Simulation summary

crystal & symmetry & method & shear modulus of elasticity [GPa] & E [GPa] & Poisson's coefficient ν & crystallographic density Dx [g/cm^3] & B [GPa] & universal anisotropy & lab value \\
\hline
WScBiO6 & P-31c, no. 163 & DFT-r2SCAN & 66.8 & 173 & 0.30 & 7.41 & 135 & 0.60 & - \\
ThSi2 & I41/amd & DFT-r2SCAN & 45.0 & 119 & 0.32 & 7.77 & 111 & 0.41 & density = 7.9 g/cm³ (tetragonal, 298 K) \\
CaInGa6 & Pmm2 & DFT-r2SCAN & 18.6 & 49.9 & 0.34 & 5.78 & 52.8 & 1.1 & - \\
AgPdMgSr & R3m, no. 160 & DFT-r2SCAN & 22.6 & 57.8 & 0.28 & 5.50 & 41.7 & 0.24 & - \\
Ca2RhZn3 & R-3m & DFT-r2SCAN & 33.1 & 86.4 & 0.30 & 5.65 & 73.4 & 0.42 & - \\
GaMn6HfGe5 & P6mm, no. 183 & DFT-r2SCAN & 97.2 & 238 & 0.22 & 8.51 & 144 & 0.10 & - \\
CaReO4Cl·2H2O & Cmcm, no. 63 & DFT-r2SCAN & 18.7 & 48.4 & 0.29 & 3.62 & 37.8 & 0.22 & - \\
PtY4S2 & Cmcm, no. 63 & DFT-r2SCAN & 44.5 & 113 & 0.27 & 6.12 & 82.1 & 0.27 & - \\
SnGaIr2La & P4/nmm, no. 129 & DFT-r2SCAN & 29.6 & 82.9 & 0.40 & 11.5 & 139 & 0.11 & - \\
Cu4HfSc3 & R-3m, no. 166 & DFT-r2SCAN & 46.4 & 121 & 0.31 & 6.98 & 106 & 0.21 & - \\
GaIrV6 & Pm-3, no. 200 & DFT-r2SCAN & 101 & 263 & 0.30 & 8.79 & 219 & 0.17 & - \\
Al2Y5Sb2 & Cmce, no. 64 & r²SCAN+rVV10 & 34.3 & 87.7 & 0.28 & 5.02 & 66.0 & 0.89 & - \\
GaCu2SrS4 & I-42m, no. 121 & DFT-r2SCAN & 28.8 & 75.5 & 0.31 & 4.33 & 61.3 & 0.39 & - \\
BiAu2Pd & Pmmn, no. 59 & DFT-r2SCAN & 21.0 & 59.1 & 0.41 & 14.9 & 103 & 1.2 & - \\
BiIn2Pd8 & P4/mmm, no. 123 & DFT-r2SCAN & 47.3 & 128 & 0.35 & 11.3 & 144 & 0.90 & - \\
ZnPtPdBa & R3m, no. 160 & DFT-r2SCAN & 25.6 & 67.0 & 0.31 & 8.91 & 57.7 & 1.4 & - \\
In4ScCaO8 & R3m, no. 160 & DFT-r2SCAN & 42.0 & 114 & 0.36 & 5.67 & 139 & 0.39 & - \\
BeCN2 & Cm, no. 8 & r²SCAN+rVV10 & 77.5 & 191 & 0.23 & 2.30 & 33.4 & 57 & - \\
PdSr8Ba2 & P-1, no. 2 & DFT-r2SCAN & 6.5 & 16.6 & 0.27 & 3.02 & 11.8 & 2.1 & - \\
Al4CoFe2 & I4/mmm, no. 139 & DFT-r2SCAN & 79.4 & 193 & 0.22 & 4.90 & 112 & 1.1 & - \\
triarsenic acid (H5As3O10) & P-1, no. 2 & r²SCAN+rVV10 & 21.7 & 53.0 & 0.22 & 3.63 & 27.9 & 3.8 & - \\
zinc indium telluride (ZnIn2Te4) & I-42m, no. 121 & r²SCAN+rVV10 & 17.5 & 44.5 & 0.27 & 5.69 & 32.3 & 0.91 & ZnIn2Te4 (defect chalcopyrite, I-4): density = 5.83 g/cm³ \\
CuRh2Hf3 & P4/mmm, no. 123 & DFT-r2SCAN & 43.4 & 120 & 0.38 & 13.1 & 171 & 1.4 & - \\
Sr2IrN & P4/mmm & r²SCAN+rVV10 & 31.6 & 82.1 & 0.30 & 5.88 & 58.5 & 6.6 & - \\
ruthenium diselenide (RuSe2) & Pnnm, no. 58 & DFT-r2SCAN & 90.9 & 225 & 0.23 & 7.80 & 141 & 0.45 & RuSe2 (pyrite, Pa-3): density = 8.25 g/cm³ \\
Zn4Tm8Ba5O21 & I4/m, no. 87 & DFT-r2SCAN & 66.4 & 172 & 0.29 & 8.41 & 138 & 0.65 & - \\
CuTbB5O10 & Ibam, no. 72 & DFT-r2SCAN & 63.3 & 165 & 0.30 & 4.30 & 110 & 4.3 & - \\
ScMg2 & P6/mmm & DFT-r2SCAN & 28.5 & 71.1 & 0.25 & 2.21 & 46.7 & 0.72 & - \\
V2CaO4 & P21/c, no. 14 & r²SCAN+U & 102 & 258 & 0.27 & 4.61 & 183 & 0.05 & - \\
Zr6AgBi2 & P-62m & DFT-r2SCAN & 51.3 & 133 & 0.30 & 8.56 & 108 & 0.29 & - \\
C12H12N4O4Zn & P-1, no. 2 & r²SCAN+rVV10 & 4.2 & 11.3 & 0.36 & 1.74 & 12.2 & 4.2 & - \\
ZnMg5Ba6 & Cmmm, no. 65 & DFT-r2SCAN & 10.2 & 25.5 & 0.25 & 3.45 & 17.2 & 2.4 & - \\